DFT results

Compound	Space group	Case	Functional	Result	experiment
HfPt7 intermetallic	No. 225	-	SCAN	DOS within ~0.2 eV of E_F 0.923 states/eV per atom	-
Ru2AlCu	R-3m	-	r2SCAN+rVV10	DOS within ~0.2 eV of E_F 0.938 states/eV per atom; mean carrier speed at the Fermi energy 2.665 10⁵ m/s	-
Ni2Ga2Sn intermetallic	No. 164	-	LDA	DOS within ~0.2 eV of E_F 0.263 states/eV per atom	-
awaruite (Ni3Fe)	-	+2.4% isotropic strain within the (001) plane	PBEsol	DOS within ~0.2 eV of E_F 0.759 states/eV per atom; mean carrier speed at the Fermi energy 2.913 10⁵ m/s; DOS spin polarization near E_F -58.50 %; maximum spin magnetic moment on a single atom 2.896 μ_B; elastic strain energy 10.00 meV per atom; mean in-plane stress (negative in compression) 5.883 GPa	unstrained Ni3Fe (Cu3Au type, Pm-3m): ordered moment = 2.99 μB (for Fe, ordered state)